HfZrO4 [Pc], La on Zr's site next to Sr on Hf's site, polar orthorhombic phase, Hf and Zr in alternate (001) planes, charge 0, spin 1/2, about C1 symmetry, nucleus: Sr with 8 O at 2.31 to 3.11 Å, part of the defect, 5.73 Å from the atom with the most spin
functional: r²SCAN on HSE06 geometries
remark: the defect's images may have set the spin's place; the isotropic part lacks core polarization
isotropic ⁸⁷Sr hyperfine coupling constant: 0.07 MHz
b(⁸⁷Sr) (hyperfine convention A∥ = a + 2b): -0.03 MHz

tetragonal strontium titanate [I4/mcm, No. 140], Mn at the Ti position, charge 0, spin 3/2, about C1 symmetry, nucleus: Sr with 12 O at 2.67 to 2.88 Å, 3.34 Å from the atom with the most spin, mean of 6 alike
functional: PBEsol on HSE06 geometries
remark: some of the distortion may be the host's own; its structure isn't quite that of the measured centre; the isotropic part lacks core polarization
isotropic ⁸⁷Sr hyperfine coupling constant: -0.59 MHz
b(⁸⁷Sr) (hyperfine convention A∥ = a + 2b): -0.11 MHz

ferroelectric orthorhombic hafnium oxide, Sr at the Hf position complexed with Sr at the Hf position, charge -1, spin 1/2, about C1 symmetry, nucleus: Sr with 8 O at 2.31 to 3.12 Å, part of the defect, 3.35 Å from the atom with the most spin
functional: r²SCAN on HSE06 geometries
remark: the electron may be partly the host's own; the isotropic part lacks core polarization
isotropic ⁸⁷Sr hyperfine coupling constant: 0.07 MHz
b(⁸⁷Sr) (hyperfine convention A∥ = a + 2b): -0.05 MHz